DFT results

formula & symmetry & case & method & remark & isotropic hyperfine parameter a(⁶⁹Ga) [MHz] & axial hyperfine coupling constant b of ⁶⁹Ga (with A∥ = a + 2b) [MHz] \\
\hline
wurtzite GaN & - & vacancy–Ge complex (V(Ga)–Ge(Ga)), charge 0, spin 1, about C1 symmetry, nucleus: Ga with 4 N at 1.92 to 1.97 Å, 4.76 Å from the atom with the most spin & r2SCAN on HSE06 geometries & the isotropic part lacks core polarization; in a test radical the isotropic part was over 25% off the all-electron value & -51.7 & 0.51 \\
β-Ga2O3 & C2/m, #12 & substitutional As on the O site, charge +2, spin 1/2, on the O site with 3 Ga at a mean 1.91 Å, about C1 symmetry, nucleus: Ga with 3 O at 1.80 to 1.84 Å and 1 As at 2.31 Å, 2.31 Å from the atom with the most spin & r2SCAN on HSE06 geometries & this charge is never the stable one; the isotropic part lacks core polarization; in a test radical the isotropic part was over 25% off the all-electron value & -53.1 & 1.72 \\